Calculated properties

A neutral Te vacancy (site 1 of 3) in Pb8Se3Te5 (Pmm2) (32-atom cell, from the pure elements) was studied in PET-MAD-S 1.6 (machine-learned potential), where its energy of formation equals 2.2 eV. Within OFR2, the V_{As}× defect in magnesium rhodium arsenide Mg4Rh7As6 (Im-3m, #229) (34-atom supercell, referenced to the pure elements) (remark: doubtful: it includes the strain energy of another functional's geometry) is found to have an energy of formation of 2.1 eV. A (010) slab of titanium hafnium molybdenum carbide Ti2HfMoC4 (C2/m, #12) (slab thickness = 4.6 Å) was studied in HSE06 (remark: doubtful: it includes the strain energy of another functional's geometry), where its surface energy per unit area equals 3.6 J/m². Within LDA, NiSn2 intermetallic (Pnma, #62) (remark: doubtful: it includes the strain energy of another functional's geometry) is found to have a formation energy from the elements of -0.2 eV per atom. The V_{Se}× defect (site 3 of 4) in titanium platinum selenide TiPt3Se8 (P-3m1, #164) (36-atom supercell, referenced to the pure elements) was studied in MS0 (remark: doubtful: it includes the strain energy of another functional's geometry), where its energy of formation equals 2.3 eV. Within PET-OMat-S (machine-learned potential), RhCoNi2Ag2 intermetallic (P1, #1) is found to have an energy relative to the composition-weighted average of RhCo3Ag2 and RhNi3Ag2 in their Cm forms of 6.283 meV/atom. Within LDA, a (100) slab of BaYBi intermetallic (I4/mmm, #139) (slab thickness = 7.3 Å) (remark: doubtful: it includes the strain energy of another functional's geometry) is found to have a surface energy per unit area of 0.9 J/m². Within r2SCAN+SOC, the Hg_{Zn} defect (next to 2 Zn) in Sr3Zn3Ga intermetallic (P-1, #2) (1/12 substitution) (remark: doubtful: it includes the strain energy of another functional's geometry) is found to have an energy of substitution of -0.8 eV. Within PBEsol, a (11-20) slab of YGa3Al2 intermetallic (P-3m1, #164) (slab thickness = 11.3 Å) is found to have an electronic DOS in a window of about ±0.2 eV centered on the Fermi energy of 0.536 states/eV per atom. The Al_{Si} defect in cobalt silicide Co3Si (Fm-3m, #225) (1/8 substitution) was studied in PBEsol, where its electronic DOS in a window of about ±0.4 eV centered on the Fermi energy equals 1.260 states/eV per atom, its spin polarization around the Fermi energy equals -64.28 %, its total magnetic moment per cell equals 29.3 Bohr magnetons and its largest atomic spin magnetic moment equals 1.506 Bohr magnetons. Within PET-OMat-S (machine-learned potential), a (11-20) slab of cesium lead bismuth chloride CsPbBiCl6 (P312, #149) (slab thickness = 3.7 Å) is found to have a surface energy per unit area of 0.1 J/m². A (100) slab of Ruddlesden–Popper LaNaO4Ti (slab thickness = 9.4 Å) was studied in LDA, where its ionization energy equals 5.1 eV. Within HISS, a (0001) slab of silver telluride Ag3Te (P63/mmc, #194) (slab thickness = 4.7 Å) (remark: doubtful: it includes the strain energy of another functional's geometry) is found to have a surface energy per unit area of 0.5 J/m². A (010) slab of Cd2OS (Cm, #8) (slab thickness = 3.9 Å) was studied in HISS, where its calculated band gap equals 3.5 eV. Within PET-OMAD-S (machine-learned potential), the hafnium tantalum carbide Hf2Ta2C3 (C2/m, #12) is found to have a V/N of 13 Å3/atom. Within HSE06, the Ti_{Al} defect in B2 AlPd (1/16 substitution) (remark: doubtful) is found to have an energy of substitution of 0.9 eV. A (110) slab of VPdAu intermetallic (I4mm, #107) (slab thickness = 5.8 Å) was studied in HSE06, where its calculated band gap equals 0.0 eV. The Zn_{Al} defect (site 7 of 7) in Ti5Al11 intermetallic (P4mm, #99) (1/22 substitution) was studied in OFR2 (remark: doubtful: it includes the strain energy of another functional's geometry), where its energy of substitution equals 0.4 eV. Sr6LiMgIn4 intermetallic (C2/m, #12) was studied in PBEsol, where its electronic DOS in a window of about ±0.4 eV centered on the Fermi energy equals 0.707 states/eV per atom, its polycrystalline shear modulus in the Voigt-Reuss-Hill approximation equals 16.62 GPa, its VRH-averaged elastic modulus E equals 41.20 GPa, its energy relative to the composition-weighted average of Sr3MgIn2 and Sr3LiIn2 in their Cmmm forms equals -0.795 meV/atom, its Poisson's ratio νH in the Hill approximation equals 0.239 and its vL (polycrystal) equals 3.365 km/s. A (001) slab of cesium gallium bromide CsGaBr4 (Pnma, #62) (slab thickness = 10.0 Å) was studied in PBEsol+SOC, where its surface energy per unit area equals 0.0 J/m². A (11-20) slab of strontium gold arsenide SrAuAs (P63/mmc, #194) (slab thickness = 8.9 Å) was studied in HISS, where its CBM depth below vacuum equals 3.0 eV. the titanium tin oxide Ti6Sn2O (P-3m1, #164) was studied in PBEsol, where its lowest optical phonon frequency at Γ (imaginary shown as negative) equals 99.03 cm⁻¹. ScPdNiGa intermetallic (F-43m, #216) was studied in SevenNet-l3i5 (machine-learned potential), where its single-crystal elastic constant C11 equals 130.0 GPa, its single-crystal elastic constant C12 equals 130.9 GPa and its single-crystal elastic constant C44 equals 30.05 GPa. the barium titanium vanadium oxide BaTiV2O8 (P-3m1, #164) was studied in PBEsol (remark: without LO-TO splitting), where its highest-frequency Γ mode without LO–TO splitting equals 972 cm⁻¹. Al2AsGa2In2N3P2 (P1, #1) was studied in HSE06 (remark: doubtful: it includes the strain energy of another functional's geometry), where its formation energy from the elements equals -0.3 eV per atom. Within HSE06, the Al_{Sb} defect in nickel tin antimonide Ni2SnSb (Pmmn, #59) (1/8 substitution) is found to have an electronic DOS in a window of about ±0.4 eV centered on the Fermi energy of 0.359 states/eV per atom. Within r²SCAN, the Cd_{Sb} defect (site 2 of 3) in barium rhodium palladium antimonide Ba2Rh3PdSb4 (C222, #21) (1/12 substitution) is found to have a lattice parameter along the a axis of 6.674 Å, a b lattice parameter of 6.709 Å, a unit-cell edge length c of 10.49 Å, a mean distance between the dopant and its 4 nearest neighbours of 2.756 Å and a ΔV/V (per-atom volumes) of -0.139 %. Within rSCAN, Ge substituting for B in AlBN2 (P3m1) (1 in 9) is found to have a calculated max. energy gap near EF of 2.057 eV and a calculated HOMO-LUMO energy gap ΔEHL of 0.685 eV. Within r2SCAN+rVV10, the Li_{i}× defect in Cd2Se3TeZn2 (Pm, #6) (32-atom supercell) is found to have a calculated max. energy gap near EF of 1.205 eV and a calculated HOMO-LUMO energy gap ΔEHL of 0.000 eV. Within r²SCAN, Sb substituting for Ge (site 1 of 5) in VMo3Ge5Si3 (Pm) (1 in 10) is found to have a lattice parameter along the a axis of 6.301 Å, a b lattice parameter of 3.401 Å, a unit-cell edge length c of 8.526 Å, a mean distance between the dopant and its 10 nearest neighbours of 2.826 Å and a ΔV/V (per-atom volumes) of 1.915 %. The In_{Zn} defect in Mg2IrZn2 intermetallic (C2/c, #15) (1/12 substitution) was studied in r2SCAN+rVV10, where its electronic DOS in a window of about ±0.4 eV centered on the Fermi energy equals 0.329 states/eV per atom. Sr2CaTcO6 (I4/m) was studied in PBEsol, where its lattice parameter along the a axis equals 5.678 Å, its unit-cell edge length c equals 8.289 Å, its crystallographic density Dx equals 5.086 g/cm³, its mean nearest-neighbour (NN) spacing equals 2.068 Å and its Sr–neighbour distance averaged over the 12 closest atoms equals 2.891 Å.